Calculated properties

According to r²SCAN+rVV10, the etch step (*O)3SiF + Cl2(g) → (*O)2SiClF + *OCl (Cl2 breaking the Si-O back bond) on amorphous SiO2 with 4.1 OH per nm² (at the Si that starts bonded to F at 1.59, O at 1.60, O at 1.63 and O at 1.63 Å, whose 1.63 Å bond breaks, 1.45 nm² cell) (remark: its electronic state is in doubt; one patch of a glass that a learned potential made; one site of one small amorphous model; the reference surface relaxed to a lower form; the surface is metastable, as it has a lower form) has a ΔZPE‡ (relative to the adsorbed state) of -0.05 eV and a zero-point vibrational energy (ZPVE) contribution to the transition state energy relative to isolated reactants of -0.04 eV.